First-principles data

RuRh3 (Pm-3m) by HSE06 (remark: doubtful: it includes the strain energy of another functional's geometry) -> enthalpy of mixing ΔH_mix with respect to pure Fm-3m rhodium and Fm-3m ruthenium 17.45 meV/atom
YRu2Ga2C (P4/mmm) by HSE06 -> formation energy -0.5 eV/atom